Calculated properties

compound, symmetry, system, theory, result
TiPtCuAu, No. 119, Mössbauer hyperfine parameters of 197Au, r2SCAN, gold quadrupole splitting Δ -0.27 mm/s; EFG tensor eigenvalue V_zz for Au -2.58 ×10²¹ V/m²; electric field gradient asymmetry η at the gold nucleus 0.00
pseudowollastonite-type BaGeO3, -, "Sb substituting for Ge, Wyckoff position 8f (0.12, 0.46, 0.25), at the chemical potential limit most favorable to the defect", r2SCAN with HSE06 band edges, formation energy (E_F = E_g/2) 1.16 eV
LiAgPuO4, No. 74, -, r2SCAN shifted to the HSE06 gap, index of refraction n for 589 nm light 2.78
Fr2CoCl5, No. 107, -, r2SCAN+U+rVV10, hole effective density of states (Nv) at 300 K 4.4e+19 cm^-3; spacing between the uppermost valence band and the next one of like spin 0.15 eV; separation of the valence-band edges of the two spin channels 0.12 eV